Calculated properties

## AsF5N4S4 (P2_1/m)
r²SCAN+rVV10 shifted to the HSE06 gap results
index of refraction at 589 nm for light polarized 19° from the c-axis: 1.71
real part of the refractive index for E ∥ b at 589 nm: 2.35
refractive index n at 38° from [100] (λ = 589 nm): 2.61

## FeCoIrAl (F-43m)
r²SCAN results
ε1 at 633 nm: 21
imaginary permittivity ε″ at 633 nm: 23